Simulation summary

| Crystal | Symmetry | Case | Method | Remark | Result |
|---|---|---|---|---|---|
| BaCaIn2Al2Te8 | P422 | -1% biaxial strain in the (001) plane | DFT (r2SCAN) | - | volume 35.4 Å³/atom |
| CsSnTlCl6 | P312, no. 149 | - | DFT (r2SCAN) | - | formation energy -1.29 eV/atom |
| Y3LiNiCuAl3 | P-6, no. 174 | - | DFT-PBEsol | - | density of states within about 0.2 eV of the Fermi level 0.868 states/eV per atom; shear modulus (Hill average) 34.49 GPa; Young's modulus (Hill average) 89.58 GPa; elastic constant C11 109.6 GPa; elastic constant C12 48.07 GPa; elastic constant C13 60.07 GPa |
| NaLi2YP2 | P-3m1 | on the lattice of NaLi2AcP2 | DFT (r2SCAN) | - | computed band gap 0.95 eV |
| WFe2Ni | P4/mmm | at 2.5 GPa | DFT (r2SCAN) | - | lattice constant a 3.591 Å; lattice constant c 3.640 Å; density 12.53 g/cm³; mean distance to the nearest neighbour 2.539 Å; shortest distance from W to its first shell of neighbours 2.539 Å; longest distance from W to its first shell of neighbours 2.557 Å |
| MgV2Se4 | C2/m | - | DFT (r2SCAN) | doubtful: a missing or small moment may come from starting with too little spin, or none; without LO-TO splitting | highest zone-center phonon 356 cm-1 |
| InAlS2 | C2/c | - | SG4 | doubtful: the gap is so narrow that the bands may be inverted | electron effective mass 0.16 m_e |
| MgZn4O5 | I-4m2, no. 119 | - | DFT-PBEsol | - | formation energy -1.70 eV/atom |